DFT results

Calculations on rhombohedral Hf3ZrMoWN6 in No. 146 with PBEsol yield an electronic density of states near the Fermi level (within about 0.4 eV) of 0.399 states/eV per atom.